Within PET-OMat-S (machine-learned potential), ordered Ni3Si0.5Ge0.5 (P4/mmm) ([100] axis strained uniaxially by +2%) is found to have a mean atomic volume of 11.1 Å3/atom.